Relaxed structures from a DFT study of these cases:
- an N dangling bond (backed by three Ga) with added F near the interface of SiO2 on the polar faces of GaN
- an N dangling bond (backed by three Ga) near the interface of SiO2 on the polar faces of GaN

They can include metastable forms and reference structures, such as a clean host or a free molecule. Learned potentials proposed many of the starting structures, and made any amorphous part.

A periodic cell (FGa79H5N75O73Si33, charge -1, net moment 1 μB), relaxed in r2SCAN:
266
Lattice="11.4786 0 0 -0.4415 11.4701 0 0.483 -0.349 25.1699" pbc="T T T"
H 4.235 2.688 0.006
N 8.463 7.233 0.516
N 2.283 8.87 0.455
N 4.597 11.109 0.62
N 9.358 4.203 0.706
N 6.221 4.905 0.724
N 3.214 5.76 0.686
N 0.125 6.493 0.698
N 5.421 8.037 0.703
N 10.7 9.584 0.844
N 1.886 0.463 0.889
N 10.306 1.198 0.929
N 7.207 1.939 0.909
N 7.72 10.376 0.854
N 4.151 2.673 1.022
N 0.968 3.471 1.105
Ga 7.985 5.457 1.246
Ga 1.899 7.058 1.232
Ga 10.264 7.748 1.242
Ga 4.067 9.346 1.213
Ga 2.788 3.99 1.292
Ga 11.092 4.777 1.346
Ga 4.96 6.227 1.341
Ga 7.19 8.569 1.328
Ga 1.022 10.091 1.339
Ga 6.752 0.128 1.387
Ga 3.724 0.863 1.381
Ga 8.978 2.451 1.445
Ga 0.552 1.677 1.537
Ga 5.893 3.207 1.521
Ga 9.445 10.9 1.506
N 1.891 7.05 3.245
N 10.246 7.783 3.246
N 4.084 9.321 3.231
N 2.769 3.974 3.341
N 11.128 4.74 3.332
N 8.046 5.506 3.252
N 4.977 6.263 3.305
N 7.185 8.546 3.289
N 1.013 10.069 3.304
N 6.746 0.128 3.357
N 3.672 0.88 3.365
N 8.947 2.444 3.403
N 5.872 3.202 3.447
N 9.408 10.85 3.434
N 0.571 1.662 3.465
Ga 3.205 5.759 3.915
Ga 0.119 6.533 3.895
Ga 8.501 7.267 3.928
Ga 5.404 8.049 3.912
Ga 2.343 8.809 3.928
Ga 1.909 0.37 3.984
Ga 10.275 1.173 4.04
Ga 7.183 1.908 4.012
Ga 4.074 2.69 3.978
Ga 1.007 3.484 3.964
Ga 9.361 4.251 3.96
Ga 6.302 5.01 3.971
Ga 10.733 9.542 3.951
Ga 7.626 10.32 3.975
Ga 4.541 11.076 3.968
N 1.889 0.376 5.942
N 0.991 3.463 5.92
N 9.361 4.245 5.921
N 6.298 5.004 5.93
N 3.222 5.76 5.885
N 0.12 6.524 5.881
N 8.499 7.276 5.903
N 5.42 8.048 5.899
N 2.345 8.825 5.901
N 10.739 9.555 5.912
N 7.629 10.322 5.938
N 4.543 11.085 5.94
N 10.275 1.161 5.991
N 7.167 1.913 5.956
N 4.073 2.691 5.95
Ga 8.93 2.454 6.541
Ga 5.849 3.217 6.547
Ga 2.745 3.992 6.539
Ga 11.144 4.73 6.518
Ga 1.903 7.031 6.496
Ga 10.263 7.787 6.535
Ga 6.75 0.127 6.573
Ga 3.649 0.894 6.553
Ga 0.589 1.676 6.559
Ga 8.045 5.51 6.588
Ga 4.973 6.269 6.561
Ga 7.18 8.543 6.567
Ga 4.106 9.305 6.572
Ga 1.01 10.074 6.577
Ga 9.407 10.816 6.551
N 1.924 7.037 8.433
N 6.76 0.131 8.537
N 3.639 0.895 8.514
N 0.6 1.663 8.527
N 8.914 2.448 8.474
N 5.839 3.222 8.505
N 2.714 4.004 8.493
N 11.135 4.709 8.473
N 4.982 6.266 8.536
N 10.255 7.791 8.497
N 7.191 8.55 8.542
N 9.428 10.803 8.508
N 8.027 5.504 8.561
N 4.122 9.307 8.556
N 1.01 10.083 8.561
Ga 10.263 1.168 9.017
Ga 0.154 6.513 8.996
Ga 7.157 1.942 9.133
Ga 4.044 2.723 9.06
Ga 9.368 4.215 9.127
Ga 2.329 8.785 9.141
Ga 4.54 11.124 9.126
Ga 1.902 0.39 9.221
Ga 0.973 3.456 9.176
Ga 6.257 4.978 9.234
Ga 3.209 5.764 9.173
Ga 8.505 7.278 9.2
Ga 5.454 8.018 9.205
Ga 10.741 9.535 9.208
Ga 7.667 10.333 9.174
N 10.227 1.177 10.899
N 3.981 2.753 10.95
N 0.219 6.514 10.865
N 7.118 1.948 11.088
N 9.351 4.198 11.071
N 3.221 5.759 11.101
N 2.366 8.79 11.095
N 7.733 10.359 11.127
N 4.528 11.143 11.116
N 0.897 3.426 11.208
N 8.503 7.264 11.185
N 5.479 8.042 11.235
N 1.922 0.399 11.29
N 6.209 4.948 11.255
N 10.785 9.479 11.254
Ga 4.121 9.332 11.48
Ga 11.1 4.835 11.601
Ga 6.791 0.152 11.708
Ga 3.74 1.04 11.739
Ga 0.432 1.571 11.693
Ga 8.915 2.409 11.67
Ga 5.713 3.113 11.726
Ga 10.344 7.589 11.667
Ga 9.532 10.899 11.685
Ga 2.713 3.994 11.793
Ga 8.011 5.441 11.767
Ga 1.888 6.991 11.785
Ga 7.263 8.611 11.896
Ga 1.09 10.026 11.918
Ga 4.908 6.258 11.959
O 10.63 6.029 13.059
O 10.942 0.305 13.197
O 4.872 2.036 13.213
H 2.723 3.936 13.319
H 1.675 6.924 13.295
O 8.93 1.984 13.436
O 6.633 -0.161 13.452
O 8.177 5.295 13.559
O 7.385 8.936 13.694
O 1.468 9.764 13.666
O 4.799 6.35 13.789
Si 9.598 5.57 14.242
Si 9.812 0.918 14.259
Si 7.055 10.356 14.415
Si 4.951 2.417 14.815
O 8.479 11.12 14.766
O 6.055 3.627 14.873
O 3.181 8.077 14.895
Si 2.383 9.484 14.948
O 10.129 4.242 14.971
O 3.528 10.647 14.985
Si 3.934 6.662 15.119
O 3.503 2.912 15.335
O 2.81 5.486 15.329
O 9.617 6.824 15.269
O 10.578 1.673 15.469
O 0.974 3.5 15.687
O 6.083 10.237 15.724
O 5.42 1.197 15.756
Si 10.886 3.198 15.939
Si 2.487 4.021 15.94
O 7.368 5.831 16.025
Si 4.721 11.079 16.003
Si 6.774 4.304 16.163
O 1.522 9.521 16.302
Si 8.514 6.937 16.434
O 4.788 6.776 16.534
O 8.175 8.514 16.648
O 7.901 3.284 16.703
O 10.491 9.858 16.855
O 5.62 4.433 17.299
O 10.345 3.341 17.477
O 2.623 4.102 17.523
Si 0.483 9.566 17.512
Si 9.008 9.642 17.485
O 4.214 10.802 17.512
O 8.101 10.97 17.676
Si 5.268 5.926 17.856
O 9.115 6.461 17.858
Si 8.813 3.195 18.05
O 0.498 8.144 18.306
O 0.913 10.774 18.52
O 6.603 6.426 18.676
O 8.565 1.811 18.827
Si 2.747 4.854 18.934
O 4.06 5.812 18.914
Si 8 0.307 18.993
O 9.35 9.179 19.004
Si 4.865 -0.187 19.051
O 6.412 0.265 19.141
O 8.351 4.359 19.087
Si 8.136 5.969 19.061
O 1.454 5.789 19.199
O 3.987 1.152 19.313
Si 0.985 7.284 19.601
Si 1.185 -0.15 20.048
O 2.909 3.643 19.966
O 4.02 10.038 20.032
O 2.261 8.046 20.224
O 1.618 1.395 20.255
Si 3.102 2.086 20.317
O 8.136 11.065 20.335
O 8.603 6.623 20.45
Si 9.421 10.092 20.353
O 10.679 11.095 20.447
O 11.23 7.117 20.656
Si 2.852 9.363 20.959
O 1.665 10.46 21.05
Si 9.771 7.357 21.308
O 9.488 8.946 21.47
O 3.876 2.155 21.721
O 5.423 0.097 22.313
O 3.201 8.911 22.481
Si 4.812 1.485 22.84
O 9.653 6.756 22.824
O 5.086 4.76 23.181
O 2.342 5.456 23.194
O 5.73 8.96 23.41
O 9.798 2.244 23.62
O 5.96 2.318 23.623
O 8.364 4.414 23.623
O 11.066 4.616 23.565
O 0.963 7.774 23.586
O 6.997 6.61 23.675
O 7.778 -0.225 23.825
O 1.153 1.222 23.78
Si 2.245 8.704 23.804
O 8.362 8.678 23.822
Ga 5.592 10.699 23.772
O 9.914 10.7 23.825
Ga 6.574 4.089 23.905
Ga 0.767 5.955 23.872
O 4.25 6.909 23.904
Si 8.535 7.094 23.95
O 1.627 10.217 23.893
O 3.759 0.902 23.986
Si 9.792 3.786 24.045
Si 3.743 5.243 23.951
Ga 10.887 0.928 24.126
Si 5.699 7.547 24.09
Si 2.32 0.28 24.299
F 3.28 3.555 24.325
Si 8.454 10.207 24.253
H 11.15 9.344 24.995
H 7.66 1.568 25.053

A periodic cell (FGa79H5N75O73Si33, net moment 2 μB), relaxed in r2SCAN:
266
Lattice="11.4786 0 0 -0.4415 11.4701 0 0.483 -0.349 25.1699" pbc="T T T"
N 2.285 8.856 0.399
N 8.48 7.244 0.521
N 4.601 11.121 0.609
N 9.364 4.207 0.699
N 6.234 4.922 0.707
N 3.206 5.747 0.676
N 0.11 6.506 0.7
N 5.428 8.036 0.684
N 10.709 9.595 0.848
N 7.728 10.379 0.85
N 1.899 0.474 0.879
N 10.311 1.201 0.922
N 7.207 1.947 0.892
N 4.141 2.701 1.004
N 0.982 3.48 1.094
Ga 1.88 7.065 1.232
Ga 4.067 9.356 1.195
Ga 11.097 4.782 1.348
Ga 8.01 5.469 1.265
Ga 4.961 6.235 1.345
Ga 10.269 7.766 1.274
Ga 7.203 8.577 1.339
Ga 1.032 10.1 1.333
Ga 6.76 0.133 1.39
Ga 3.73 0.879 1.385
Ga 8.984 2.453 1.448
Ga 2.786 3.997 1.386
Ga 0.555 1.684 1.536
Ga 5.894 3.212 1.51
Ga 9.453 10.908 1.515
N 8.051 5.511 3.249
N 1.896 7.053 3.231
N 4.087 9.324 3.207
N 6.751 0.133 3.349
N 11.134 4.743 3.327
N 4.979 6.266 3.292
N 10.25 7.79 3.257
N 7.188 8.55 3.286
N 1.022 10.075 3.291
N 3.68 0.891 3.356
N 8.951 2.449 3.397
N 5.877 3.209 3.428
N 2.775 3.983 3.364
N 9.413 10.855 3.435
N 0.577 1.669 3.458
Ga 3.21 5.775 3.935
Ga 0.123 6.536 3.906
Ga 8.505 7.273 3.942
Ga 5.407 8.056 3.915
Ga 2.349 8.815 3.928
Ga 1.915 0.377 3.987
Ga 10.28 1.178 4.047
Ga 7.188 1.914 4.013
Ga 4.088 2.691 3.996
Ga 1.003 3.485 3.983
Ga 9.367 4.254 3.968
Ga 6.307 5.013 3.977
Ga 10.742 9.551 3.96
Ga 7.631 10.327 3.983
Ga 4.545 11.079 3.967
N 1.895 0.38 5.936
N 0.995 3.466 5.925
N 9.366 4.249 5.919
N 6.301 5.008 5.926
N 3.227 5.766 5.888
N 0.126 6.526 5.88
N 8.502 7.28 5.904
N 5.423 8.051 5.891
N 2.349 8.828 5.893
N 10.746 9.56 5.912
N 7.633 10.325 5.936
N 4.546 11.088 5.93
N 10.28 1.166 5.989
N 7.171 1.919 5.95
N 4.079 2.695 5.952
Ga 8.934 2.457 6.548
Ga 11.147 4.733 6.531
Ga 1.906 7.038 6.506
Ga 10.269 7.791 6.542
Ga 6.753 0.131 6.577
Ga 3.654 0.895 6.56
Ga 0.594 1.677 6.57
Ga 5.855 3.221 6.559
Ga 2.749 3.996 6.552
Ga 8.049 5.513 6.597
Ga 4.979 6.274 6.571
Ga 7.183 8.548 6.574
Ga 4.111 9.309 6.575
Ga 1.016 10.078 6.584
Ga 9.412 10.82 6.559
N 1.927 7.039 8.435
N 6.763 0.134 8.534
N 3.643 0.897 8.513
N 0.605 1.665 8.53
N 8.918 2.45 8.476
N 5.843 3.225 8.508
N 2.718 4.006 8.497
N 11.138 4.711 8.478
N 4.987 6.268 8.537
N 10.26 7.792 8.497
N 7.194 8.552 8.541
N 9.432 10.806 8.508
N 8.03 5.505 8.562
N 4.126 9.309 8.55
N 1.015 10.085 8.561
Ga 10.267 1.169 9.025
Ga 0.158 6.515 9.006
Ga 7.161 1.943 9.141
Ga 4.048 2.724 9.069
Ga 9.371 4.216 9.137
Ga 2.334 8.787 9.147
Ga 4.543 11.125 9.132
Ga 1.907 0.392 9.231
Ga 0.976 3.457 9.188
Ga 6.261 4.98 9.244
Ga 3.213 5.767 9.181
Ga 8.509 7.279 9.205
Ga 5.458 8.021 9.213
Ga 10.745 9.537 9.215
Ga 7.671 10.335 9.178
N 10.231 1.177 10.904
N 0.222 6.515 10.873
N 3.985 2.753 10.954
N 7.121 1.948 11.09
N 9.354 4.198 11.077
N 3.225 5.759 11.105
N 2.372 8.79 11.095
N 7.736 10.36 11.127
N 4.531 11.143 11.115
N 0.899 3.426 11.214
N 8.506 7.263 11.185
N 5.482 8.043 11.235
N 1.926 0.399 11.293
N 6.213 4.948 11.258
N 10.788 9.479 11.253
Ga 4.125 9.333 11.489
Ga 11.103 4.836 11.612
Ga 6.795 0.152 11.713
Ga 3.746 1.04 11.748
Ga 0.434 1.57 11.703
Ga 8.918 2.408 11.677
Ga 5.716 3.111 11.732
Ga 10.347 7.588 11.677
Ga 9.534 10.899 11.691
Ga 2.717 3.994 11.798
Ga 8.014 5.442 11.775
Ga 1.892 6.991 11.792
Ga 7.267 8.61 11.898
Ga 1.092 10.025 11.919
Ga 4.91 6.259 11.966
O 10.628 6.031 13.067
O 10.941 0.301 13.2
O 4.878 2.022 13.212
H 2.732 3.935 13.322
H 1.682 6.92 13.301
O 8.923 1.973 13.44
O 6.627 -0.18 13.453
O 8.174 5.297 13.566
O 7.394 8.926 13.693
O 1.473 9.748 13.66
O 4.801 6.358 13.794
Si 9.808 0.91 14.265
Si 9.597 5.566 14.251
Si 7.055 10.342 14.416
Si 4.951 2.398 14.818
O 8.476 11.111 14.77
O 6.051 3.611 14.883
O 3.168 8.062 14.923
Si 2.377 9.473 14.95
O 10.124 4.232 14.971
O 3.525 10.631 14.987
Si 3.933 6.652 15.127
O 3.496 2.888 15.325
O 2.815 5.467 15.323
O 9.616 6.812 15.287
O 10.572 1.663 15.475
O 0.97 3.491 15.684
O 6.082 10.217 15.722
O 5.417 1.179 15.762
Si 10.883 3.189 15.941
Si 2.486 4.002 15.927
O 7.369 5.807 16.043
Si 4.721 11.059 16.002
Si 6.772 4.282 16.175
O 1.499 9.531 16.292
Si 8.508 6.92 16.448
O 4.787 6.754 16.546
O 7.898 3.259 16.713
O 8.154 8.495 16.657
O 10.46 9.854 16.853
O 5.621 4.411 17.316
O 10.345 3.331 17.481
O 2.634 4.079 17.511
Si 0.456 9.562 17.496
Si 8.981 9.629 17.487
O 4.22 10.773 17.516
O 8.067 10.951 17.686
Si 5.267 5.904 17.866
O 9.109 6.456 17.878
Si 8.815 3.176 18.056
O 0.478 8.135 18.285
O 0.886 10.759 18.518
O 6.597 6.403 18.703
O 8.569 1.793 18.839
Si 2.734 4.842 18.913
O 4.055 5.789 18.925
Si 4.852 -0.194 19.046
Si 7.98 0.299 19.001
O 9.332 9.165 19.007
O 8.352 4.339 19.097
Si 8.134 5.949 19.075
O 6.39 0.28 19.16
O 1.44 5.78 19.166
O 3.952 1.137 19.286
Si 0.977 7.275 19.568
Si 1.155 -0.172 20.043
O 2.862 3.635 19.958
O 4.011 10.047 20.059
O 2.261 8.031 20.19
O 1.585 1.373 20.252
Si 3.061 2.072 20.276
O 8.107 11.046 20.345
Si 9.395 10.078 20.352
O 8.608 6.589 20.476
O 10.654 11.081 20.457
O 11.238 7.117 20.647
Si 2.829 9.343 20.943
O 1.637 10.433 21.046
Si 9.781 7.351 21.297
O 9.469 8.931 21.472
O 3.841 2.146 21.684
O 5.476 0.154 22.338
O 3.152 8.863 22.478
Si 4.788 1.52 22.803
O 9.711 6.772 22.839
O 5.07 4.761 23.159
O 2.309 5.581 23.261
O 5.672 8.949 23.407
O 5.883 2.495 23.523
O 9.794 2.23 23.628
O 8.423 4.429 23.582
O 11.108 4.588 23.563
O 0.861 7.839 23.593
O 7.055 6.575 23.664
O 7.779 -0.23 23.823
O 1.156 1.27 23.796
O 4.437 6.729 23.783
Si 2.163 8.746 23.779
O 8.32 8.674 23.82
Ga 5.593 10.7 23.781
O 9.921 10.687 23.82
Ga 6.67 4.163 23.937
Ga 0.684 6.02 23.878
O 1.611 10.27 23.865
O 3.766 0.94 23.973
Si 9.828 3.772 24.044
Si 3.658 5.205 24.01
Si 8.589 7.102 23.956
Ga 10.894 0.918 24.122
Si 5.784 7.544 24.086
F 3.284 3.569 24.213
Si 2.324 0.321 24.296
Si 8.46 10.206 24.252
H 7.694 1.56 25.037
H 11.146 9.342 24.998
H 4.668 2.378 25.158

A periodic cell (FGa79H5N75O73Si33, charge -2), relaxed in r2SCAN:
266
Lattice="11.4786 0 0 -0.4415 11.4701 0 0.483 -0.349 25.1699" pbc="T T T"
H 4.205 2.703 0.025
N 8.466 7.239 0.523
N 2.298 8.852 0.482
N 4.595 11.109 0.635
N 9.368 4.212 0.71
N 6.226 4.904 0.728
N 3.216 5.734 0.679
N 0.133 6.479 0.716
N 5.418 8.031 0.717
N 10.703 9.576 0.846
N 1.875 0.458 0.883
N 10.315 1.198 0.934
N 7.207 1.944 0.92
N 7.72 10.379 0.866
N 4.138 2.677 1.04
N 0.963 3.46 1.05
Ga 7.996 5.453 1.247
Ga 1.909 7.034 1.239
Ga 10.278 7.734 1.244
Ga 4.069 9.343 1.229
Ga 2.711 3.963 1.289
Ga 4.949 6.209 1.345
Ga 7.19 8.569 1.334
Ga 1.026 10.091 1.333
Ga 6.752 0.135 1.394
Ga 3.708 0.869 1.38
Ga 8.991 2.459 1.44
Ga 11.154 4.719 1.353
Ga 0.57 1.746 1.525
Ga 5.88 3.209 1.523
Ga 9.458 10.907 1.505
N 4.088 9.322 3.246
N 8.041 5.509 3.259
N 4.979 6.266 3.313
N 1.895 7.045 3.259
N 10.246 7.789 3.253
N 7.186 8.548 3.297
N 1.016 10.064 3.308
N 6.747 0.13 3.367
N 3.671 0.879 3.373
N 8.95 2.448 3.408
N 2.794 3.981 3.375
N 11.107 4.762 3.371
N 9.408 10.85 3.438
N 0.57 1.642 3.482
N 5.877 3.201 3.454
Ga 1.005 3.486 3.89
Ga 3.208 5.753 3.924
Ga 0.117 6.532 3.9
Ga 8.505 7.266 3.925
Ga 5.407 8.047 3.913
Ga 2.343 8.804 3.926
Ga 10.735 9.545 3.947
Ga 1.903 0.371 3.981
Ga 10.282 1.176 4.034
Ga 7.19 1.913 4.009
Ga 4.074 2.694 3.979
Ga 9.362 4.258 3.964
Ga 6.301 5.01 3.969
Ga 7.63 10.322 3.972
Ga 4.54 11.08 3.969
N 0.991 3.464 5.902
N 9.354 4.246 5.935
N 6.298 5.005 5.937
N 3.226 5.767 5.902
N 0.123 6.533 5.898
N 8.5 7.278 5.91
N 5.423 8.049 5.907
N 2.347 8.827 5.909
N 10.74 9.558 5.917
N 7.63 10.322 5.943
N 4.546 11.085 5.948
N 1.894 0.373 5.951
N 10.271 1.162 5.998
N 7.169 1.914 5.961
N 4.079 2.688 5.963
Ga 3.651 0.894 6.549
Ga 0.591 1.684 6.536
Ga 8.931 2.455 6.54
Ga 5.851 3.217 6.545
Ga 2.739 3.99 6.518
Ga 11.149 4.727 6.497
Ga 1.904 7.034 6.498
Ga 10.265 7.789 6.534
Ga 9.409 10.82 6.547
Ga 6.753 0.129 6.569
Ga 8.045 5.511 6.588
Ga 4.974 6.27 6.562
Ga 7.182 8.545 6.565
Ga 4.108 9.306 6.569
Ga 1.011 10.075 6.572
N 1.925 7.04 8.441
N 6.762 0.133 8.54
N 3.642 0.896 8.518
N 0.601 1.665 8.523
N 8.915 2.448 8.481
N 5.842 3.224 8.511
N 2.716 4.006 8.488
N 11.135 4.711 8.47
N 4.985 6.268 8.543
N 10.254 7.793 8.503
N 7.192 8.553 8.547
N 9.428 10.805 8.512
N 8.027 5.507 8.569
N 4.123 9.308 8.562
N 1.01 10.083 8.565
Ga 10.266 1.17 9.01
Ga 0.154 6.513 8.989
Ga 7.159 1.944 9.131
Ga 4.044 2.727 9.051
Ga 9.371 4.217 9.121
Ga 2.329 8.787 9.14
Ga 4.542 11.125 9.121
Ga 1.901 0.392 9.206
Ga 0.975 3.46 9.158
Ga 6.259 4.979 9.233
Ga 3.209 5.764 9.166
Ga 8.505 7.28 9.198
Ga 5.456 8.019 9.203
Ga 10.741 9.538 9.203
Ga 7.668 10.335 9.172
N 10.231 1.179 10.901
N 3.982 2.755 10.946
N 0.218 6.516 10.864
N 7.119 1.949 11.09
N 9.352 4.198 11.072
N 3.222 5.761 11.101
N 2.366 8.792 11.098
N 7.733 10.361 11.131
N 4.529 11.144 11.116
N 0.9 3.432 11.201
N 8.503 7.265 11.19
N 5.48 8.044 11.24
N 1.922 0.4 11.291
N 6.21 4.95 11.26
N 10.786 9.481 11.253
Ga 4.122 9.333 11.473
Ga 11.101 4.836 11.594
Ga 6.791 0.153 11.706
Ga 3.738 1.041 11.726
Ga 0.44 1.582 11.668
Ga 8.917 2.409 11.668
Ga 5.713 3.114 11.72
Ga 10.345 7.594 11.659
Ga 9.533 10.9 11.685
Ga 2.715 3.996 11.787
Ga 8.012 5.441 11.765
Ga 1.887 6.992 11.781
Ga 7.263 8.614 11.896
Ga 1.087 10.028 11.915
Ga 4.907 6.26 11.957
O 10.635 6.022 13.063
O 10.92 0.28 13.206
O 4.87 2.04 13.212
H 2.72 3.937 13.314
H 1.677 6.922 13.291
O 8.926 1.983 13.437
O 6.627 -0.159 13.453
O 8.177 5.293 13.56
O 7.38 8.939 13.697
O 1.455 9.759 13.667
O 4.791 6.353 13.792
Si 9.599 5.568 14.24
Si 9.801 0.911 14.261
Si 7.044 10.357 14.417
Si 4.946 2.419 14.811
O 8.459 11.126 14.787
O 6.049 3.63 14.875
O 3.174 8.08 14.903
Si 2.371 9.486 14.947
O 10.123 4.242 14.979
O 3.513 10.651 14.982
Si 3.925 6.664 15.119
O 3.499 2.914 15.337
O 2.8 5.487 15.329
O 9.612 6.823 15.268
O 10.572 1.669 15.468
O 0.969 3.496 15.69
O 6.066 10.232 15.722
O 5.413 1.198 15.754
Si 10.88 3.193 15.94
Si 2.481 4.021 15.94
O 7.357 5.836 16.023
Si 4.708 11.08 16
Si 6.768 4.309 16.162
O 1.512 9.525 16.302
Si 8.507 6.939 16.431
O 4.777 6.774 16.537
O 8.169 8.517 16.645
O 7.896 3.29 16.701
O 10.482 9.865 16.853
O 5.615 4.434 17.301
O 10.34 3.336 17.479
O 2.617 4.104 17.523
Si 0.473 9.565 17.514
Si 9 9.646 17.483
O 4.2 10.805 17.508
O 8.09 10.973 17.672
Si 5.258 5.925 17.859
O 9.105 6.461 17.855
Si 8.806 3.197 18.051
O 0.481 8.135 18.293
O 0.907 10.766 18.526
O 6.595 6.427 18.675
O 8.552 1.812 18.823
Si 2.736 4.851 18.938
O 4.051 5.809 18.917
Si 4.852 -0.185 19.049
Si 7.988 0.308 18.991
O 9.338 9.184 19.001
O 6.4 0.265 19.131
O 8.344 4.361 19.085
Si 8.129 5.973 19.064
O 1.442 5.787 19.193
O 3.978 1.157 19.304
Si 0.971 7.284 19.596
O 2.896 3.639 19.965
O 4.008 10.04 20.024
Si 1.179 -0.155 20.058
O 2.251 8.051 20.198
O 1.614 1.389 20.252
Si 3.096 2.082 20.323
O 8.125 11.067 20.331
O 8.596 6.629 20.446
Si 9.411 10.095 20.354
O 10.668 11.099 20.438
O 11.216 7.122 20.647
Si 2.847 9.354 20.958
O 1.656 10.449 21.053
Si 9.762 7.359 21.316
O 9.48 8.95 21.465
O 3.881 2.15 21.715
O 5.423 0.102 22.325
O 3.22 8.88 22.456
O 9.638 6.768 22.824
Si 4.81 1.492 22.852
O 5.152 4.848 23.145
O 2.363 5.414 23.186
O 5.722 8.965 23.43
O 11.049 4.648 23.534
O 5.965 2.335 23.609
O 9.824 2.254 23.622
O 8.372 4.414 23.626
O 1.014 7.734 23.591
O 1.158 1.118 23.664
O 6.999 6.632 23.687
O 7.769 -0.218 23.838
Si 2.3 8.656 23.815
O 8.368 8.694 23.826
Ga 5.583 10.705 23.794
O 9.906 10.715 23.832
Ga 6.584 4.098 23.905
Si 3.774 5.221 23.936
Ga 0.804 5.914 23.905
O 4.224 6.928 23.916
O 1.701 10.174 23.906
O 3.762 0.905 23.994
Si 8.535 7.11 23.963
Ga 10.914 0.94 24.14
Si 9.807 3.796 24.055
Si 5.689 7.548 24.105
F 3.438 3.545 24.24
Si 2.326 0.254 24.291
Si 8.453 10.22 24.267
H 11.154 9.336 24.997
H 7.661 1.573 25.063
